Computed values

r2SCAN predicts that triclinic NaYMnWO6 (P-1) has a shear modulus of 69 GPa and a Young's modulus of 178 GPa.